Simulation summary

formula, theory, remark, result
film of tetragonal IrO2 (100) on hexagonal Tm (0001), r2SCAN+rVV10, -, ideal work of separation 8.20 J/m^2; minimum interfacial distance 2.07 Å; ΔΦ (IrO2 relative to Tm) 2.64 eV
P63/mmc NbSe2(0001) on Fm-3m VH2(111), r2SCAN+rVV10, -, ideal work of separation 0.895 J/m^2; minimum interfacial distance 2.39 Å; ΔΦ (NbSe2 relative to VH2) 1.20 eV
film of rhombohedral YOF (0001) on tetragonal CdSiAs2 (110), r2SCAN+rVV10, -, ideal work of separation 0.455 J/m^2; minimum interfacial distance 1.67 Å; interfacial dipole -0.790 eV
film of hexagonal V2GaC (0001) on hexagonal Si3N4 (10-10), r2SCAN+rVV10, this method failed a lab check: work of separation, ideal work of separation 4.01 J/m^2
"F-43m ZnS(111)B on P-6m2 GaSe(0001), fit 2", r2SCAN+rVV10, -, ideal work of separation 0.470 J/m^2; minimum interfacial distance 2.47 Å; interfacial dipole 0.717 eV
film of cubic RbF (100) on hexagonal Si3N4 (10-10), r2SCAN+rVV10, -, ideal work of separation 1.47 J/m^2; minimum interfacial distance 1.69 Å; interfacial dipole -3.98 eV
film of cubic CaS (100) on tetragonal Mg2NF (001), r2SCAN+rVV10, -, ideal work of separation 1.21 J/m^2; minimum interfacial distance 2.48 Å; interfacial dipole 0.166 eV
film of trigonal MgI2 (0001) on tetragonal ZrO2 (101), r2SCAN+rVV10, -, ideal work of separation 0.252 J/m^2; minimum interfacial distance 3.36 Å; interfacial dipole -0.253 eV
film of cubic NaCl (100) on orthorhombic BaZnOS (010), r2SCAN+rVV10, -, ideal work of separation 0.426 J/m^2; minimum interfacial distance 2.78 Å; interfacial dipole -1.57 eV
P63/mmc Tm(0001) on Fm-3m MgO(100), r2SCAN+rVV10, this method failed a lab check: work of separation, ideal work of separation 1.04 J/m^2
P63/mmc Tl(0001) on P63mc AlN(0001)A, r2SCAN+rVV10, this method failed a lab check: work of separation, ideal work of separation 1.13 J/m^2
film of cubic CsF (100) on hexagonal InGaO3 (11-20), r2SCAN+rVV10, -, ideal work of separation 0.999 J/m^2; minimum interfacial distance 1.97 Å; interfacial dipole -2.68 eV
film of cubic TiN (100) on cubic BAs (100), r2SCAN+rVV10, this method failed a lab check: work of separation, ideal work of separation 1.66 J/m^2
Ni (001) coating on HfSiO4 (100) (zircon type), r2SCAN+rVV10, this method failed a lab check: a work of adhesion's change between two substrates, ideal work of separation 1.33 J/m^2; work of adhesion W_ad (at most 2γ_metal) 1.33 J/m^2; Young–Dupré contact angle 123 °
Fm-3m SrF2(111) on I4/mmm Ba2ZrS4(001), r2SCAN+rVV10, -, ideal work of separation 0.497 J/m^2; minimum interfacial distance 2.63 Å; interfacial dipole 0.0301 eV
P42/mnm TiO2(100) on Pnma BaSi2O5(100), r2SCAN+rVV10, -, ideal work of separation 0.313 J/m^2; minimum interfacial distance 2.70 Å; interfacial dipole 0.448 eV
film of cubic PbTe (100) on cubic Mg2Sn (110), r2SCAN+rVV10, -, ideal work of separation 0.844 J/m^2; minimum interfacial distance 2.92 Å; interfacial dipole -0.280 eV
"film of hexagonal Ti (10-11) on cubic BaSnO3 (110), lattice match 3", r2SCAN+rVV10, this method failed a lab check: work of separation, ideal work of separation 4.71 J/m^2
Ni(001) on ZrSiO4(101) (zircon structure), r2SCAN+rVV10, this method failed a lab check: a work of adhesion's change between two substrates, ideal work of separation 1.53 J/m^2; work of adhesion W_ad (at most 2γ_metal) 1.53 J/m^2; Young–Dupré contact angle 118 °
F-43m AlSb(110) on C2/c Ta2O5(100), r2SCAN+rVV10, -, ideal work of separation 0.575 J/m^2; minimum interfacial distance 1.81 Å; interfacial dipole 0.219 eV
film of cubic MgO (100) on tetragonal AcOBr (001), r2SCAN+rVV10, -, ideal work of separation 0.297 J/m^2; minimum interfacial distance 3.01 Å; interfacial dipole 0.268 eV
film of cubic BaO (100) on orthorhombic FeAs2 (101), r2SCAN+rVV10, -, ideal work of separation 0.863 J/m^2; minimum interfacial distance 1.82 Å; interfacial dipole -2.30 eV
film of hexagonal Ru (10-10) on cubic BaF2 (110), r2SCAN+rVV10, this method failed a lab check: work of separation, ideal work of separation 0.915 J/m^2
film of tetragonal In (101) on hexagonal SrIn2P2 (0001), r2SCAN+rVV10, this method failed a lab check: work of separation, ideal work of separation 1.28 J/m^2